First-principles data

According to r2SCAN + T-matrix and Boltzmann transport, silicon-site silver (Ag_Si) in 4H-carborundum (polytype 4H, site Si(h), charge state 0, 3 unpaired e⁻, defect conc. 1E20/cm³, avg. over directions) (remark: this method missed its lab check; leaves out scattering by the defect's spin or reorientation) has a lattice thermal conductivity at room temperature with defect scattering from the mass difference only of 178 W/(m K) and a LTC at room temperature with the defect modelled solely by changes in interatomic force constants of 236 W/(m K).
According to PBEsol (partly with r2SCAN force constants) + T-matrix and Boltzmann transport, chlorine on a lattice site (Cl_C) in diamond (carbon) (q = -1, S = 2/2, without phonon–carrier scattering, n_def = 1×10²⁰ cm⁻³) (remark: the same calculation in r2SCAN missed its lab check on dopants that give free carriers; leaves out scattering by the defect's spin or reorientation; from a small supercell, whose images affect the defect strongly; the force constants are rough) has a lattice thermal conductivity at room temperature with defect scattering from the mass difference only of 892 W/(m K) and a LTC at room temperature with the defect modelled solely by changes in interatomic force constants of 651 W/(m K).
At the HSE06 (partly with r2SCAN force constants) + T-matrix and Boltzmann transport level, aluminum-site zirconium (Zr_Al) in aluminium nitride (q = +1, defect density 1×10²⁰ cm⁻³, without phonon-carrier scattering, orientational average) (remark: the same calculation in r2SCAN missed its lab check on dopants that give free carriers; the defect's scattering is probably a little low) shows a 300 K lattice thermal conductivity with phonon MFPs boundary-limited to 20 nm of 29.0 W/(m K), a 300 K lattice thermal conductivity with phonon MFPs boundary-limited to 100 nm of 58.7 W/(m K) and a 300 K lattice thermal conductivity with phonon MFPs boundary-limited to 1000 nm of 90.8 W/(m K).
According to r2SCAN + T-matrix and Boltzmann transport, zinc-site iron (Fe_Zn) in IGZO in R3m, #160 (ordered structure, charge state +1, 5 unpaired electrons, phonon-carrier scattering neglected, directionally averaged) (remark: this method missed its lab check on dopants that give free carriers; the defect's scattering is probably a little low; leaves out scattering by the defect's spin or reorientation; the real, disordered material conducts heat much less well) has a phonon thermal conductivity at room temperature and a defect density of 1 × 10¹⁷ cm⁻³ of 24.8 W/(m K), a lattice component of the thermal conductivity at room temperature with 1 × 10¹⁸ defects per cm³ of 24.8 W/(m K), a lattice thermal conductivity at room temperature for a defect concentration of 1 × 10¹⁹ cm⁻³ of 24.7 W/(m K), a lattice contribution to the thermal conductivity at room temperature with 1 × 10²⁰ defects per cm³ of 23.8 W/(m K) and a lattice part of the thermal conductivity at room temperature with 1 × 10²¹ defects per cm³ of 19.1 W/(m K).